First-principles data

- Co24Mn5 in I-43m: r2SCAN meta-GGA mean Bader basin volume (Mn) 10.8 Å³, mean Bader basin volume (Co) 11.5 Å³